Task: estimate the HISS result for interstitial H near the interface of SiO2 on 4H-SiC(11-20) (1.8 Å into the amorphous SiO2 from interface 1, bonded to 1 O at charge +1, bonded to 1 O at charge -1) (remark: one site in one model; its rebonding leaves an atom further out short of a bond; the defect moves or rebonds away from this site; the H stays a proton, with its electrons on the stack's own atoms; its depth differs with its charge; the same calculation in HSE06 missed its lab check).
Answer: transition level above valence band of 4H-SiC (+1/-1) 2.18 eV